First-principles data

At the LDA level, YZnNiSn$_{2}$ (space group I-4m2, no. 119) (fixed YZnNiGe$_{2}$ cell) shows a density of states within about 0.2 eV of the Fermi level of 0.210 states/eV per atom.

According to SOGGA, YZrAl4 (space group F-43m) has a density of states within about 0.2 eV of the Fermi level of 0.363 states/eV per atom, a shear modulus (Hill average) of 85.84 GPa, a Young's modulus (Hill average) of 201.5 GPa, an elastic constant C11 of 227.6 GPa, an elastic constant C12 of 40.59 GPa and an elastic constant C44 of 81.08 GPa.

According to TM, Zr$_{8}$AlIn (space group P4/m, no. 83) has a density of states within about 0.2 eV of the Fermi level of 1.126 states/eV per atom.

According to LDA, Fe$_{2}$Ga$_{2}$S$_{5}$ (space group P-3m1, no. 164) (uniaxially strained by +2.4% along [11-20]) (remark: not the ground state) has a density of states within about 0.2 eV of the Fermi level of 0.917 states/eV per atom, a spin polarisation near the Fermi level of -66.03 % and a largest spin moment on one atom of 3.099 μB.

At the PBEsol level, TiRu$_{3}$C (space group Pm-3m, no. 221) (fixed ZrRu$_{3}$C cell) shows a density of states within about 0.2 eV of the Fermi level of 0.295 states/eV per atom, a Drude plasma energy (mean over directions) of 3.893 eV and a resistivity times mean free path, ρλ (mean over directions) of 16.95 10⁻¹⁶ Ω m².

At the mBEEF level, IrAgCu2 (space group Pmm2) shows a density of states within about 0.2 eV of the Fermi level of 0.734 states/eV per atom and a mean Fermi velocity of 3.558 10⁵ m/s.

At the BLYP level, Zr$_{3}$Co$_{2}$In$_{3}$ (space group P-62m, no. 189) shows a density of states within about 0.2 eV of the Fermi level of 0.542 states/eV per atom.

According to LDA, Ti2V3CN4 (space group P-6m2) has a density of states within about 0.2 eV of the Fermi level of 0.623 states/eV per atom and a largest spin moment on one atom of 0.000 μB.

At the HSE06 level, FeNi$_{4}$Ge$_{3}$ (space group P4/mmm, no. 123) shows a density of states within about 0.2 eV of the Fermi level of 0.250 states/eV per atom, a spin polarisation near the Fermi level of 3.04 % and a largest spin moment on one atom of 3.404 μB.

According to PBEsol, Au$_{5}$In (space group C2/m, no. 12) has a density of states within about 0.2 eV of the Fermi level of 0.300 states/eV per atom, a shear modulus (Hill average) of 18.27 GPa, a Young's modulus (Hill average) of 52.71 GPa, a Poisson's ratio (Hill average) of 0.442, a longitudinal speed of sound in a polycrystal of 3.196 km/s and a transverse speed of sound in a polycrystal of 1.028 km/s.

According to HSE06, LaZrAs (space group P4/nmm, no. 129) has a density of states within about 0.2 eV of the Fermi level of 0.678 states/eV per atom.

According to rev-vdW-DF2, TiNbAu (space group P4/nmm, no. 129) has a density of states within about 0.2 eV of the Fermi level of 0.935 states/eV per atom.